{"formula": "AlB2-type manganese diboride", "sg": "P6/mmm", "case": "neutral Hᵢ, periodic cell with 24 atoms", "xc": "DFT-r2SCAN", "density of states within about 0.4 eV of the Fermi level [states/eV per atom]": 0.233, "spin polarisation near the Fermi level [%]": 5.35, "net spin moment of the cell [μB]": 0.272, "largest spin moment on one atom [μB]": 3.049}